First-principles data

## vanadium (Im-3m, No. 229), O trapped at a vacancy
r²SCAN+rVV10 on rescaled r²SCAN geometries results
remark: not checked against measurements; run without spin, though r2SCAN would give the crystal moments
log₁₀ cv for 50% O trapping at 100 °C (cv in vacancies per host atom): -5.5
log₁₀ cv for 50% O trapping at 400 °C (cv in vacancies per host atom): -3.2
log₁₀ cv for 50% O trapping at 800 °C (cv in vacancies per host atom): -2.1

## copper dialuminide (I4/mcm, No. 140), O trapped at a vacancy of Cu
r2SCAN meta-GGA results
remark: not checked against measurements
log₁₀ cv for 50% O trapping at 100 °C (cv in vacancies per host atom): -2.8
log₁₀ cv for 50% O trapping at 400 °C (cv in vacancies per host atom): -2.1
log₁₀ cv for 50% O trapping at 800 °C (cv in vacancies per host atom): -1.7